Relaxed structures from a DFT study of the reaction O-H* + O-Ga(OH)2* → (O)2Ga(OH)* + H2O (condensation; following O-H* + GaMe3 → O-GaMe2* + CH4 and then O-GaMe2* + H2O → O-GaMe(OH)* + CH4 and then O-GaMe(OH)* + H2O → O-Ga(OH)2* + CH4; the grafted Ga is bonded to one O and one OH of the surface) on amorphous SiO2 with 4.1 OH per nm²

They can include metastable forms, forms that only their symmetry keeps from distorting, and reference structures, such as a clean host or a free molecule. Many lattices were held, and may come from another functional. Learned potentials proposed many of the starting structures, and made any amorphous part.

A slab (1 C, 1 Ga, 15 H, 61 O and 29 Si atoms), relaxed in r2SCAN+rVV10 with the first 34 atoms held:
107
Lattice="12.0481 0 0 -0.1842 12.0409 0 0 0 25" pbc="T T F"
H 6.495 8.504 6
H 1.397 2.37 6.221
H 5.891 4.253 6.189
H 11.44 11.547 6.235
O 0.269 11.591 6.618
O 0.771 2.226 6.933
O 8.161 3.645 7.092
H 10.633 4.226 7.212
Si 6.606 3.958 7.436
Si 6.571 8.685 7.449
Si 0.771 0.764 7.654
O 7.192 10.182 7.744
H 2.94 4.14 7.884
Si 9.444 3.98 8.027
O 5.941 2.668 8.148
O 7.549 7.546 8.092
O 5.076 8.57 8.086
O 2.237 0.405 8.21
O 6.488 5.182 8.481
O 9.145 0.083 8.704
O 11.695 0.874 8.784
O 9.067 5.368 8.81
O 3.884 10.753 8.875
O 9.703 2.679 8.951
Si 7.654 6.183 8.968
Si 7.948 10.878 9.001
Si 3.326 0.06 9.347
Si 10.2 1.178 9.301
Si 4.285 9.267 9.312
O 8.806 9.659 9.647
O 2.968 8.441 9.835
O 6.863 11.426 10.101
O 5.329 9.28 10.562
O 2.308 11.819 10.685
Si 3.028 4.285 9.324
O 3.048 5.883 9.44
O 4.477 1.157 9.66
Si 5.368 2.51 9.664
O 4.392 3.74 9.997
O 1.818 3.559 10.126
O 7.347 6.415 10.542
Si 2.861 7.01 10.551
O 6.553 2.61 10.777
O 10.352 1.096 10.903
O 1.402 6.754 11.212
Si 9.162 9.492 11.228
O 10.62 10.07 11.522
O 11.76 3.253 11.557
O 4.126 7.027 11.578
Si 1.33 3.285 11.651
O 9.021 7.977 11.709
Si 7.079 11.528 11.699
O 9.061 3.192 11.759
Si 10.465 2.364 11.917
Si 4.979 8.38 11.918
O 7.987 0.871 12.038
Si 7.628 2.449 11.98
Si 7.702 7.067 11.979
Si 1.986 0.263 12.136
O 8.085 10.337 12.128
O 1.977 1.897 12.221
O 0.292 11.816 12.352
O 6.421 7.947 12.493
O 1.762 4.552 12.594
Si 1.174 6.077 12.672
O 5.794 11.452 12.693
Si 11.384 10.62 12.832
O 4.029 9.247 12.897
O 8.088 6.037 13.151
O 11.699 6.02 13.232
O 2.69 11.545 13.261
O 10.698 1.853 13.426
O 0.173 9.354 13.384
O 7.1 2.802 13.466
O 1.896 7.166 13.652
O 10.345 11.277 13.906
H 7.654 10.133 14.037
Si 3.311 10.22 13.973
Si 1.064 8.397 14.346
Si 5.814 11.433 14.336
Si 10.246 0.732 14.503
Si 8.39 6.435 14.72
O 8.691 1.01 14.828
O 7.036 10.389 14.752
Si 7.362 1.961 14.852
Si 11.444 6.164 14.861
O 2.234 9.402 14.882
O 4.474 10.789 14.946
O 6.174 0.848 14.972
O 8.292 8.014 14.952
O 9.881 5.922 15.115
O 0.001 7.631 15.321
H 0.041 4.145 15.586
O 0.272 5.073 15.678
O 7.341 5.608 15.669
O 11.14 0.887 15.846
H 6.509 6.122 15.786
O 5.632 7.755 15.798
H 7.327 3.918 15.966
O 7.396 2.945 16.104
Ga 7.097 8.819 16.09
H 4.88 7.923 16.373
H 10.717 1.279 16.613
H 8.531 10.173 17.653
C 7.552 9.699 17.75
H 6.813 10.469 17.985
H 7.586 8.989 18.577

A slab (1 C, 1 Ga, 15 H, 61 O and 29 Si atoms), relaxed in r2SCAN+rVV10 with the first 34 atoms held:
107
Lattice="12.0481 0 0 -0.1842 12.0409 0 0 0 25" pbc="T T F"
H 6.495 8.504 6
H 1.397 2.37 6.221
H 5.891 4.253 6.189
H 11.44 11.547 6.235
O 0.269 11.591 6.618
O 0.771 2.226 6.933
O 8.161 3.645 7.092
H 10.633 4.226 7.212
Si 6.606 3.958 7.436
Si 6.571 8.685 7.449
Si 0.771 0.764 7.654
O 7.192 10.182 7.744
H 2.94 4.14 7.884
Si 9.444 3.98 8.027
O 5.941 2.668 8.148
O 7.549 7.546 8.092
O 5.076 8.57 8.086
O 2.237 0.405 8.21
O 6.488 5.182 8.481
O 9.145 0.083 8.704
O 11.695 0.874 8.784
O 9.067 5.368 8.81
O 3.884 10.753 8.875
O 9.703 2.679 8.951
Si 7.654 6.183 8.968
Si 7.948 10.878 9.001
Si 3.326 0.06 9.347
Si 10.2 1.178 9.301
Si 4.285 9.267 9.312
O 8.806 9.659 9.647
O 2.968 8.441 9.835
O 6.863 11.426 10.101
O 5.329 9.28 10.562
O 2.308 11.819 10.685
Si 3.021 4.282 9.326
O 3.027 5.881 9.446
O 4.479 1.159 9.662
Si 5.37 2.513 9.666
O 4.39 3.742 9.996
O 1.813 3.555 10.132
O 7.354 6.413 10.55
Si 2.852 7.011 10.554
O 6.561 2.626 10.773
O 10.358 1.096 10.905
O 1.401 6.766 11.236
Si 9.178 9.486 11.218
O 10.655 10.038 11.468
O 11.764 3.248 11.582
O 4.127 7.022 11.572
Si 1.334 3.285 11.661
O 9.023 7.975 11.715
Si 7.087 11.523 11.698
O 9.074 3.179 11.794
Si 10.479 2.343 11.947
Si 4.973 8.381 11.909
O 7.983 0.872 12.02
Si 7.629 2.449 11.983
Si 7.699 7.074 11.987
Si 2.002 0.268 12.14
O 8.104 10.335 12.115
O 1.99 1.899 12.226
O 0.313 11.805 12.35
O 6.409 7.948 12.498
O 1.775 4.556 12.597
Si 1.185 6.077 12.694
O 5.815 11.427 12.705
Si 11.394 10.605 12.787
O 4.017 9.235 12.892
O 8.067 6.073 13.195
O 11.719 6.019 13.278
O 2.725 11.567 13.262
O 10.735 1.817 13.447
O 0.18 9.344 13.364
O 7.078 2.798 13.463
O 1.915 7.164 13.675
O 10.3 11.235 13.809
H 7.644 10.139 13.949
Si 3.333 10.235 13.97
Si 1.083 8.413 14.341
Si 5.855 11.425 14.352
Si 10.237 0.672 14.489
Si 8.414 6.502 14.747
O 7.148 10.463 14.731
O 8.678 0.993 14.754
Si 7.365 1.945 14.842
Si 11.463 6.192 14.903
O 8.297 8.074 14.935
O 2.24 9.43 14.87
O 4.522 10.745 14.94
O 6.164 0.846 14.984
O 9.895 5.984 15.154
O 0.014 7.674 15.33
O 7.426 5.627 15.733
H 6.49 5.844 15.682
O 11.112 0.798 15.838
H -0.049 4.213 15.823
O 0.271 5.116 15.753
H 10.25 9.828 15.947
H 7.462 3.886 15.983
O 7.394 2.918 16.104
Ga 8.016 9.348 16.253
H 10.853 0.128 16.492
O 9.578 10.246 16.497
H 5.671 9.006 17.125
C 6.65 9.111 17.597
H 6.856 8.214 18.185
H 6.621 9.964 18.277

A slab (1 C, 1 Ga, 15 H, 61 O and 29 Si atoms), relaxed in r2SCAN+rVV10 with the first 34 atoms held:
107
Lattice="12.0481 0 0 -0.1842 12.0409 0 0 0 25" pbc="T T F"
H 6.495 8.504 6
H 1.397 2.37 6.221
H 5.891 4.253 6.189
H 11.44 11.547 6.235
O 0.269 11.591 6.618
O 0.771 2.226 6.933
O 8.161 3.645 7.092
H 10.633 4.226 7.212
Si 6.606 3.958 7.436
Si 6.571 8.685 7.449
Si 0.771 0.764 7.654
O 7.192 10.182 7.744
H 2.94 4.14 7.884
Si 9.444 3.98 8.027
O 5.941 2.668 8.148
O 7.549 7.546 8.092
O 5.076 8.57 8.086
O 2.237 0.405 8.21
O 6.488 5.182 8.481
O 9.145 0.083 8.704
O 11.695 0.874 8.784
O 9.067 5.368 8.81
O 3.884 10.753 8.875
O 9.703 2.679 8.951
Si 7.654 6.183 8.968
Si 7.948 10.878 9.001
Si 3.326 0.06 9.347
Si 10.2 1.178 9.301
Si 4.285 9.267 9.312
O 8.806 9.659 9.647
O 2.968 8.441 9.835
O 6.863 11.426 10.101
O 5.329 9.28 10.562
O 2.308 11.819 10.685
Si 3.019 4.282 9.327
O 3.023 5.88 9.448
O 4.479 1.159 9.662
Si 5.37 2.513 9.666
O 4.389 3.743 9.996
O 1.812 3.554 10.133
O 7.354 6.415 10.55
Si 2.851 7.011 10.556
O 6.56 2.627 10.775
O 10.357 1.096 10.905
O 1.401 6.77 11.241
Si 9.179 9.487 11.217
O 10.657 10.038 11.464
O 11.764 3.246 11.585
O 4.128 7.021 11.573
Si 1.333 3.284 11.663
O 9.024 7.976 11.716
Si 7.086 11.523 11.697
O 9.074 3.178 11.796
Si 10.478 2.341 11.949
Si 4.972 8.382 11.909
O 7.982 0.872 12.021
Si 7.628 2.449 11.986
Si 7.699 7.076 11.986
Si 2.003 0.268 12.14
O 8.106 10.336 12.114
O 1.991 1.899 12.227
O 0.314 11.805 12.35
O 6.409 7.95 12.498
O 1.774 4.557 12.598
Si 1.184 6.077 12.698
O 5.812 11.424 12.701
Si 11.395 10.603 12.785
O 4.013 9.234 12.89
O 8.065 6.073 13.193
O 11.717 6.019 13.28
O 2.726 11.567 13.262
O 10.733 1.814 13.449
O 0.181 9.342 13.359
O 7.079 2.796 13.467
O 1.913 7.162 13.682
O 10.298 11.231 13.804
H 7.648 10.143 13.939
Si 3.331 10.234 13.97
Si 1.081 8.414 14.342
Si 5.854 11.42 14.348
Si 10.236 0.666 14.488
Si 8.405 6.493 14.749
O 7.151 10.462 14.722
O 8.677 0.986 14.753
Si 7.364 1.938 14.844
Si 11.458 6.194 14.905
O 2.237 9.43 14.871
O 4.522 10.739 14.938
O 6.16 0.841 14.979
O 8.274 8.061 14.95
O 9.89 5.984 15.154
O 0.007 7.678 15.33
O 7.419 5.603 15.724
H 6.481 5.805 15.656
O 11.109 0.784 15.84
H -0.061 4.221 15.839
O 0.265 5.121 15.759
H 7.462 3.869 15.996
H 10.256 9.779 15.972
O 7.392 2.901 16.114
Ga 8.003 9.352 16.251
H 10.854 0.103 16.483
O 9.58 10.225 16.496
H 5.671 8.929 17.124
C 6.623 9.19 17.591
H 6.501 10.136 18.124
H 6.883 8.419 18.319

A slab (1 C, 1 Ga, 15 H, 61 O and 29 Si atoms), relaxed in r2SCAN+rVV10 with the first 34 atoms held:
107
Lattice="12.0481 0 0 -0.1842 12.0409 0 0 0 25" pbc="T T F"
H 6.495 8.504 6
H 1.397 2.37 6.221
H 5.891 4.253 6.189
H 11.44 11.547 6.236
O 0.269 11.59 6.618
O 0.771 2.226 6.933
O 8.161 3.645 7.092
H 10.634 4.226 7.212
Si 6.606 3.958 7.436
Si 6.571 8.685 7.449
Si 0.771 0.764 7.654
O 7.192 10.182 7.744
H 2.94 4.14 7.884
Si 9.444 3.98 8.027
O 5.941 2.668 8.148
O 7.549 7.546 8.092
O 5.076 8.57 8.086
O 2.237 0.405 8.21
O 6.488 5.182 8.481
O 9.145 0.083 8.704
O 11.695 0.874 8.784
O 9.067 5.368 8.81
O 3.884 10.753 8.875
O 9.703 2.679 8.951
Si 7.654 6.183 8.968
Si 7.948 10.878 9
Si 3.326 0.06 9.346
Si 10.2 1.178 9.301
Si 4.285 9.267 9.312
O 8.806 9.659 9.647
O 2.968 8.441 9.835
O 6.863 11.426 10.101
O 5.329 9.28 10.562
O 2.308 11.819 10.685
Si 3.029 4.287 9.323
O 3.044 5.884 9.445
O 4.476 1.158 9.66
Si 5.368 2.51 9.665
O 4.394 3.743 9.997
O 1.821 3.556 10.123
O 7.348 6.415 10.542
Si 2.858 7.011 10.555
O 6.549 2.608 10.784
O 10.356 1.101 10.903
O 1.4 6.759 11.22
Si 9.16 9.492 11.229
O 11.76 3.268 11.543
O 10.617 10.071 11.527
Si 1.331 3.289 11.647
O 4.124 7.028 11.581
O 9.059 3.198 11.747
O 9.022 7.977 11.71
Si 7.08 11.53 11.698
Si 10.467 2.377 11.905
Si 4.979 8.381 11.919
O 7.994 0.871 12.033
Si 7.631 2.449 11.98
Si 7.701 7.067 11.979
Si 1.982 0.265 12.134
O 8.083 10.337 12.128
O 1.97 1.898 12.218
O 0.29 11.815 12.353
O 6.422 7.949 12.491
O 1.767 4.554 12.591
Si 1.177 6.076 12.679
O 5.795 11.46 12.691
Si 11.382 10.622 12.838
O 4.028 9.252 12.894
O 8.087 6.038 13.15
O 11.706 6.015 13.25
O 2.686 11.549 13.261
O 10.703 1.873 13.413
O 0.169 9.356 13.393
O 7.122 2.797 13.474
O 1.901 7.167 13.657
O 10.344 11.283 13.913
H 7.661 10.139 14.042
Si 3.311 10.225 13.971
Si 1.066 8.397 14.349
Si 5.815 11.438 14.333
Si 10.266 0.756 14.491
Si 8.386 6.433 14.721
O 7.029 10.384 14.749
O 8.707 0.992 14.827
Si 7.383 1.953 14.86
Si 11.444 6.162 14.877
O 2.236 9.404 14.883
O 4.474 10.795 14.944
O 6.187 0.847 14.975
O 8.274 8.011 14.957
O 9.878 5.933 15.121
O 0.008 7.631 15.328
H -0.048 4.157 15.715
O 0.255 5.07 15.709
O 7.339 5.596 15.665
H 6.485 6.078 15.733
O 5.571 7.724 15.667
O 11.207 1.038 15.781
H 7.347 3.907 15.973
Ga 7.016 8.787 16.047
O 7.408 2.935 16.112
H 4.795 7.876 16.214
H 10.978 0.638 16.622
C 7.375 9.616 17.758
H 8.374 10.054 17.751
H 6.648 10.407 17.955
H 7.319 8.885 18.566

A slab (1 Ga, 13 H, 62 O and 29 Si atoms), relaxed in r2SCAN+rVV10 with the first 34 atoms held:
105
Lattice="12.0481 0 0 -0.1842 12.0409 0 0 0 25" pbc="T T F"
H 6.495 8.504 6
H 1.397 2.37 6.221
H 5.891 4.253 6.189
H 11.44 11.547 6.236
O 0.269 11.59 6.618
O 0.771 2.226 6.933
O 8.161 3.645 7.092
H 10.634 4.226 7.212
Si 6.606 3.958 7.436
Si 6.571 8.685 7.449
Si 0.771 0.764 7.654
O 7.192 10.182 7.744
H 2.94 4.14 7.884
Si 9.444 3.98 8.027
O 5.941 2.668 8.148
O 7.549 7.546 8.092
O 5.076 8.57 8.086
O 2.237 0.405 8.21
O 6.488 5.182 8.481
O 9.145 0.083 8.704
O 11.695 0.874 8.784
O 9.067 5.368 8.81
O 3.884 10.753 8.875
O 9.703 2.679 8.951
Si 7.654 6.183 8.968
Si 7.948 10.878 9
Si 3.326 0.06 9.346
Si 10.2 1.178 9.301
Si 4.285 9.267 9.312
O 8.806 9.659 9.647
O 2.968 8.441 9.835
O 6.863 11.426 10.101
O 5.329 9.28 10.562
O 2.308 11.819 10.685
Si 3.023 4.288 9.322
O 3.039 5.886 9.437
O 4.473 1.16 9.662
Si 5.361 2.514 9.657
O 4.386 3.743 9.996
O 1.816 3.562 10.128
O 7.338 6.407 10.54
Si 2.86 7.011 10.55
O 6.553 2.627 10.755
O 10.363 1.1 10.908
O 1.404 6.759 11.22
Si 9.175 9.488 11.223
O 10.646 10.055 11.509
O 11.776 3.257 11.577
O 4.127 7.025 11.575
O 9.073 3.207 11.696
Si 1.347 3.292 11.659
O 9.03 7.962 11.676
Si 7.101 11.513 11.71
Si 10.468 2.381 11.906
Si 7.642 2.472 11.935
Si 4.988 8.375 11.913
O 7.965 0.889 12.037
Si 7.711 7.063 11.97
Si 1.997 0.268 12.138
O 8.124 10.347 12.109
O 1.995 1.902 12.224
O 0.303 11.827 12.374
O 6.422 7.928 12.494
O 1.787 4.561 12.596
Si 1.192 6.083 12.682
O 5.842 11.408 12.744
Si 11.374 10.634 12.826
O 4.042 9.233 12.907
O 8.101 6.012 13.132
O 11.727 6.013 13.262
O 2.721 11.556 13.253
O 10.64 1.906 13.439
O 7.152 2.891 13.419
O 0.151 9.38 13.424
O 1.904 7.188 13.654
O 10.31 11.314 13.865
Si 3.333 10.227 13.968
Si 1.072 8.417 14.351
Si 5.802 11.524 14.378
Si 10.221 0.76 14.49
Si 8.443 6.501 14.66
O 8.488 8.102 14.675
O 8.625 0.99 14.809
Si 7.339 2.051 14.802
O 6.085 1.006 14.884
Si 11.467 6.168 14.887
O 2.242 9.426 14.875
O 4.505 10.779 14.945
O 7.134 10.774 15.043
O 9.899 5.937 15.12
H 7.84 11.47 15.107
O 0.018 7.647 15.337
O 0.275 5.089 15.734
O 7.34 5.834 15.665
O 11.087 0.993 15.834
H -0.042 4.182 15.776
H 7.327 4.004 15.938
O 7.436 3.037 16.048
Ga 7.994 9.249 15.971
H 6.944 6.477 16.283
H 10.14 9.91 16.528
H 10.803 0.468 16.591
O 9.285 10.344 16.629
O 6.774 8.328 16.931
H 6.519 8.704 17.777

A slab (1 Ga, 13 H, 62 O and 29 Si atoms), relaxed in r2SCAN+rVV10 with the first 34 atoms held:
105
Lattice="12.0481 0 0 -0.1842 12.0409 0 0 0 25" pbc="T T F"
H 6.495 8.504 6
H 1.397 2.37 6.221
H 5.891 4.253 6.189
H 11.44 11.547 6.236
O 0.269 11.59 6.618
O 0.771 2.226 6.933
O 8.161 3.645 7.092
H 10.634 4.226 7.212
Si 6.606 3.958 7.436
Si 6.571 8.685 7.449
Si 0.771 0.764 7.654
O 7.192 10.182 7.744
H 2.94 4.14 7.884
Si 9.444 3.98 8.027
O 5.941 2.668 8.148
O 7.549 7.546 8.092
O 5.076 8.57 8.086
O 2.237 0.405 8.21
O 6.488 5.182 8.481
O 9.145 0.083 8.704
O 11.695 0.874 8.784
O 9.067 5.368 8.81
O 3.884 10.753 8.875
O 9.703 2.679 8.951
Si 7.654 6.183 8.968
Si 7.948 10.878 9
Si 3.326 0.06 9.346
Si 10.2 1.178 9.301
Si 4.285 9.267 9.312
O 8.806 9.659 9.647
O 2.968 8.441 9.835
O 6.863 11.426 10.101
O 5.329 9.28 10.562
O 2.308 11.819 10.685
Si 3.028 4.285 9.324
O 3.049 5.883 9.437
O 4.478 1.157 9.66
Si 5.369 2.51 9.664
O 4.392 3.74 9.998
O 1.817 3.559 10.126
O 7.347 6.418 10.542
Si 2.861 7.009 10.549
O 6.555 2.613 10.776
O 10.354 1.097 10.903
O 1.404 6.752 11.212
Si 9.161 9.494 11.229
O 10.62 10.07 11.519
O 11.763 3.253 11.563
O 4.127 7.025 11.575
Si 1.334 3.285 11.653
O 9.018 7.98 11.713
Si 7.078 11.533 11.697
O 9.065 3.193 11.757
Si 10.468 2.363 11.919
Si 4.977 8.38 11.918
O 7.989 0.875 12.034
Si 7.631 2.454 11.978
Si 7.699 7.067 11.979
Si 1.988 0.263 12.137
O 8.084 10.341 12.129
O 1.981 1.896 12.22
O 0.294 11.817 12.352
O 6.418 7.947 12.497
O 1.768 4.552 12.594
Si 1.178 6.076 12.673
O 5.793 11.461 12.691
Si 11.388 10.619 12.83
O 4.028 9.247 12.896
O 8.083 6.035 13.15
O 11.702 6.018 13.229
O 2.692 11.545 13.261
O 10.696 1.851 13.429
O 0.177 9.352 13.377
O 7.105 2.807 13.465
O 1.899 7.166 13.651
O 10.347 11.273 13.902
Si 3.312 10.22 13.975
H 7.663 10.173 14.003
Si 1.067 8.397 14.345
Si 5.81 11.448 14.335
Si 10.245 0.727 14.503
Si 8.395 6.432 14.717
O 7.044 10.399 14.73
O 8.688 1.004 14.819
Si 7.368 1.967 14.852
Si 11.448 6.164 14.858
O 8.311 8.019 14.93
O 2.235 9.402 14.881
O 4.48 10.788 14.943
O 6.172 0.861 14.967
O 9.884 5.919 15.107
O -0.001 7.633 15.315
H 0.053 4.147 15.582
O 0.277 5.076 15.676
O 7.345 5.62 15.673
H 6.518 6.13 15.821
O 11.132 0.862 15.851
O 5.608 7.775 15.858
H 7.337 3.923 15.973
Ga 7.078 8.827 16.002
O 7.419 2.95 16.101
H 4.928 7.958 16.514
H 10.733 1.299 16.607
O 7.379 9.595 17.578
H 8.231 10.04 17.625

A slab (1 Ga, 13 H, 62 O and 29 Si atoms), relaxed in r2SCAN+rVV10 with the first 34 atoms held:
105
Lattice="12.0481 0 0 -0.1842 12.0409 0 0 0 25" pbc="T T F"
H 6.495 8.504 6
H 1.397 2.37 6.221
H 5.891 4.253 6.189
H 11.44 11.547 6.236
O 0.269 11.59 6.618
O 0.771 2.226 6.933
O 8.161 3.645 7.092
H 10.634 4.226 7.212
Si 6.606 3.958 7.436
Si 6.571 8.685 7.449
Si 0.771 0.764 7.654
O 7.192 10.182 7.744
H 2.94 4.14 7.884
Si 9.444 3.98 8.027
O 5.941 2.668 8.148
O 7.549 7.546 8.092
O 5.076 8.57 8.086
O 2.237 0.405 8.21
O 6.488 5.182 8.481
O 9.145 0.083 8.704
O 11.695 0.874 8.784
O 9.067 5.368 8.81
O 3.884 10.753 8.875
O 9.703 2.679 8.951
Si 7.654 6.183 8.968
Si 7.948 10.878 9
Si 3.326 0.06 9.346
Si 10.2 1.178 9.301
Si 4.285 9.267 9.312
O 8.806 9.659 9.647
O 2.968 8.441 9.835
O 6.863 11.426 10.101
O 5.329 9.28 10.562
O 2.308 11.819 10.685
Si 3.027 4.285 9.323
O 3.04 5.883 9.441
O 4.477 1.159 9.661
Si 5.368 2.512 9.665
O 4.394 3.744 9.996
O 1.82 3.552 10.122
O 7.345 6.417 10.542
Si 2.856 7.01 10.551
O 6.552 2.615 10.78
O 10.357 1.101 10.903
O 1.399 6.758 11.218
Si 9.16 9.493 11.23
O 11.761 3.265 11.548
O 10.619 10.067 11.528
Si 1.332 3.286 11.648
O 4.125 7.025 11.576
O 9.016 7.979 11.713
Si 7.08 11.535 11.697
O 9.063 3.198 11.753
Si 10.469 2.373 11.911
Si 4.977 8.378 11.916
O 7.993 0.876 12.025
Si 7.631 2.454 11.979
Si 7.698 7.065 11.979
Si 1.984 0.262 12.136
O 8.083 10.341 12.13
O 1.972 1.895 12.22
O 0.293 11.809 12.356
O 6.417 7.945 12.497
O 1.773 4.553 12.587
Si 1.18 6.074 12.678
O 5.796 11.464 12.693
Si 11.383 10.616 12.84
O 4.029 9.247 12.895
O 8.083 6.031 13.148
O 11.711 6.011 13.25
O 2.692 11.547 13.261
O 10.707 1.864 13.418
O 0.17 9.35 13.394
O 7.114 2.8 13.47
O 1.905 7.165 13.654
O 10.34 11.277 13.909
Si 3.312 10.221 13.971
H 7.68 10.186 14.021
Si 5.81 11.449 14.336
Si 1.069 8.393 14.35
Si 10.257 0.747 14.492
Si 8.391 6.425 14.716
O 7.036 10.388 14.732
O 8.692 0.983 14.8
Si 7.38 1.955 14.855
Si 11.449 6.156 14.878
O 8.286 8.009 14.935
O 2.239 9.401 14.882
O 4.481 10.783 14.943
O 6.175 0.857 14.971
O 9.881 5.929 15.116
O 0.016 7.623 15.329
H -0.061 4.153 15.733
O 0.254 5.061 15.708
O 7.348 5.599 15.67
O 11.178 1.021 15.797
H 6.498 6.078 15.779
O 5.575 7.727 15.784
H 7.356 3.906 15.973
Ga 7.021 8.818 15.962
O 7.423 2.935 16.107
H 4.815 7.955 16.327
H 10.932 0.601 16.624
O 7.382 9.715 17.463
H 7.154 9.233 18.263

A slab (1 Ga, 13 H, 62 O and 29 Si atoms), relaxed in r2SCAN+rVV10 with the first 34 atoms held:
105
Lattice="12.0481 0 0 -0.1842 12.0409 0 0 0 25" pbc="T T F"
H 6.495 8.504 6
H 1.397 2.37 6.221
H 5.891 4.253 6.189
H 11.44 11.547 6.236
O 0.269 11.59 6.618
O 0.771 2.226 6.933
O 8.161 3.645 7.092
H 10.634 4.226 7.212
Si 6.606 3.958 7.436
Si 6.571 8.685 7.449
Si 0.771 0.764 7.654
O 7.192 10.182 7.744
H 2.94 4.14 7.884
Si 9.444 3.98 8.027
O 5.941 2.668 8.148
O 7.549 7.546 8.092
O 5.076 8.57 8.086
O 2.237 0.405 8.21
O 6.488 5.182 8.481
O 9.145 0.083 8.704
O 11.695 0.874 8.784
O 9.067 5.368 8.81
O 3.884 10.753 8.875
O 9.703 2.679 8.951
Si 7.654 6.183 8.968
Si 7.948 10.878 9
Si 3.326 0.06 9.346
Si 10.2 1.178 9.301
Si 4.285 9.267 9.312
O 8.806 9.659 9.647
O 2.968 8.441 9.835
O 6.863 11.426 10.101
O 5.329 9.28 10.562
O 2.308 11.819 10.685
Si 3.029 4.281 9.325
O 3.045 5.88 9.438
O 4.479 1.156 9.661
Si 5.371 2.509 9.663
O 4.396 3.74 9.999
O 1.822 3.551 10.128
O 7.346 6.401 10.547
Si 2.86 7.007 10.548
O 6.569 2.608 10.762
O 10.363 1.102 10.905
O 1.405 6.753 11.217
Si 9.167 9.483 11.223
O 10.628 10.056 11.511
O 11.769 3.26 11.568
O 4.131 7.022 11.57
Si 1.34 3.284 11.658
O 9.022 7.965 11.689
Si 7.082 11.532 11.694
O 9.073 3.185 11.785
Si 10.483 2.359 11.935
Si 4.984 8.373 11.912
O 7.999 0.869 12.026
Si 7.633 2.447 11.974
Si 7.707 7.057 11.981
Si 1.993 0.257 12.143
O 8.076 10.323 12.121
O 1.977 1.89 12.225
O 0.307 11.791 12.379
O 6.422 7.937 12.497
O 1.789 4.554 12.59
Si 1.197 6.076 12.681
O 5.808 11.459 12.702
Si 11.371 10.608 12.837
O 4.045 9.235 12.904
O 8.102 6.051 13.174
O 11.733 6.006 13.264
O 2.728 11.554 13.256
O 10.741 1.843 13.439
O 7.061 2.801 13.442
O 0.146 9.342 13.41
O 1.918 7.179 13.648
H 7.617 10.165 13.855
O 10.279 11.265 13.854
Si 3.336 10.226 13.973
Si 5.843 11.447 14.345
Si 1.077 8.402 14.352
Si 10.237 0.722 14.495
Si 8.466 6.531 14.705
O 7.143 10.447 14.676
O 8.686 1.061 14.786
Si 7.354 1.991 14.841
O 8.547 8.133 14.767
Si 11.483 6.152 14.893
O 2.241 9.422 14.87
O 4.519 10.764 14.943
O 6.183 0.855 14.997
O 9.915 5.928 15.132
O 0.046 7.62 15.346
O 0.29 5.06 15.726
O 7.358 5.863 15.701
O 11.127 0.869 15.837
H -0.033 4.155 15.762
H 7.281 3.971 15.937
O 7.352 3.008 16.07
Ga 7.983 9.28 16.053
H 6.936 6.502 16.306
H 10.869 0.234 16.517
O 9.104 10.468 16.819
O 6.753 8.325 16.972
H 6.346 8.743 17.735
H 9.346 10.19 17.708

A slab (1 Ga, 13 H, 62 O and 29 Si atoms), relaxed in r2SCAN+rVV10 with the first 34 atoms held:
105
Lattice="12.0481 0 0 -0.1842 12.0409 0 0 0 25" pbc="T T F"
H 6.495 8.504 6
H 1.397 2.37 6.221
H 5.891 4.253 6.189
H 11.44 11.547 6.236
O 0.269 11.59 6.618
O 0.771 2.226 6.933
O 8.161 3.645 7.092
H 10.634 4.226 7.212
Si 6.606 3.958 7.436
Si 6.571 8.685 7.449
Si 0.771 0.764 7.654
O 7.192 10.182 7.744
H 2.94 4.14 7.884
Si 9.444 3.98 8.027
O 5.941 2.668 8.148
O 7.549 7.546 8.092
O 5.076 8.57 8.086
O 2.237 0.405 8.21
O 6.488 5.182 8.481
O 9.145 0.083 8.704
O 11.695 0.874 8.784
O 9.067 5.368 8.81
O 3.884 10.753 8.875
O 9.703 2.679 8.951
Si 7.654 6.183 8.968
Si 7.948 10.878 9
Si 3.326 0.06 9.346
Si 10.2 1.178 9.301
Si 4.285 9.267 9.312
O 8.806 9.659 9.647
O 2.968 8.441 9.835
O 6.863 11.426 10.101
O 5.329 9.28 10.562
O 2.308 11.819 10.685
Si 3.022 4.289 9.322
O 3.041 5.886 9.436
O 4.474 1.16 9.662
Si 5.36 2.514 9.657
O 4.385 3.743 9.995
O 1.813 3.563 10.126
O 7.338 6.407 10.54
Si 2.86 7.01 10.55
O 6.552 2.628 10.756
O 10.362 1.101 10.907
O 1.403 6.759 11.217
Si 9.175 9.489 11.224
O 10.645 10.058 11.509
O 11.775 3.256 11.576
O 4.126 7.025 11.575
O 9.071 3.208 11.697
Si 1.345 3.292 11.657
O 9.03 7.963 11.677
Si 7.101 11.513 11.711
Si 10.466 2.381 11.906
Si 7.64 2.472 11.937
Si 4.988 8.375 11.913
O 7.964 0.89 12.036
Si 7.711 7.063 11.97
Si 1.998 0.269 12.138
O 8.124 10.348 12.109
O 1.995 1.902 12.22
O 0.303 11.827 12.374
O 6.421 7.929 12.495
O 1.784 4.562 12.594
Si 1.189 6.084 12.679
O 5.843 11.408 12.747
Si 11.374 10.635 12.826
O 4.04 9.234 12.906
O 8.1 6.013 13.132
O 11.722 6.017 13.256
O 2.721 11.558 13.256
O 10.638 1.907 13.44
O 7.146 2.888 13.42
O 0.149 9.378 13.421
O 1.902 7.187 13.652
O 10.311 11.315 13.865
Si 3.332 10.228 13.968
Si 1.07 8.416 14.349
Si 5.803 11.521 14.381
Si 10.219 0.76 14.49
Si 8.443 6.5 14.661
O 8.487 8.101 14.678
O 8.622 0.987 14.807
Si 7.337 2.049 14.804
O 6.084 1.002 14.89
Si 11.467 6.168 14.883
O 2.24 9.427 14.872
O 4.505 10.777 14.946
O 7.135 10.77 15.046
O 9.9 5.935 15.121
H 7.84 11.468 15.107
O 0.017 7.646 15.336
O 0.281 5.088 15.723
O 7.341 5.83 15.667
O 11.081 0.994 15.836
H -0.035 4.181 15.765
H 7.331 4.003 15.937
O 7.436 3.036 16.049
Ga 7.997 9.247 15.975
H 6.948 6.473 16.287
H 10.799 0.462 16.589
H 10.137 9.904 16.571
O 9.282 10.345 16.636
O 6.781 8.323 16.939
H 6.559 8.681 17.802
